Formula & System & Method & Remark & Areal density of contacts from the film's O to the electrode's V [per nm²] & Shortest length of contacts from the film's O to the electrode's V [Å] & Mean length of contacts from the film's O to the electrode's V [Å] & Areal density of contacts from the film's Ba to the electrode's V [per nm²] & Shortest length of contacts from the film's Ba to the electrode's V [Å] & Mean length of contacts from the film's Ba to the electrode's V [Å] \\
\hline
short-circuited V/BaTiO₃/V heterostructure (tetragonal P4mm film, all layers (001)-oriented) & 17 cation planes thick, ending in BaO, bcc V strained to fit the film, started as one domain, polarity named as it started, at the interface that the polarization points toward & r²SCAN+rVV10 & not checked against measurements; the electrode is strained by up to 5.9%; the film split into two opposed domains, so its polarization and field are only means & 6.4 & 1.81 & 1.81 & 31.8 & 2.88 & 3.49 \\